[LAK on r²SCAN geometries] amorphous InGaZnO4 of low density (4.75 g/cm³), Ga atom (bonded to 4 O; 2.78 Å from the defect) at an O vacancy holding two H (charge +2; as one H on metal and a hydroxyl; the missing O was bonded to 1 Ga and 2 Zn; nearest metals Ga at 1.8 Å, Zn at 2.5 Å, Zn at 2.8 Å, In at 3.1 Å and Ga at 3.7 Å) (remark: such values missed their lab check; a learned potential made the glass; the sign means little, as η is near 1): quadrupole coupling C_Q of ⁷¹Ga = -14.8 MHz
[DD-PBE0 on HSE06 geometries] α-quartz silica in P3_221, nearest-neighbor V_Si–H_i pair, charge 0, spin 1/2, about C1 symmetry, nucleus: O with 2 Si at 1.69 to 1.70 Å, part of the defect, 2.9 Å from the atom with the most spin: isotropic ¹⁷O hyperfine coupling a = 0.68 MHz, axial ¹⁷O hyperfine coupling b (A∥ = a + 2b) = -0.34 MHz, quadrupole coupling eQVzz/h of ¹⁷O = -7.94 MHz, net spin on the atom (in its Voronoi cell) = -0.001 electrons
[r²SCAN+rVV10] a free-standing (010) film of 6 cation layers cut from antipolar orthorhombic (Pbca) HfO2, indexed on a 10.0 × 5.2 × 5.0 Å cell, with 2 H2O taken up on each face per 50 Å² cell (remark: not checked against measurements): change from the bulk in the spacing between cation layers 1 and 2 (counted from the surface, mean of both faces) = -1.4 %, change from the bulk in the spacing between cation layers 2 and 3 (counted from the surface, mean of both faces) = 0.4 %, change from the bulk in the spacing between cation layers 3 and 4 (counted from the surface, mean of both faces) = -0.2 %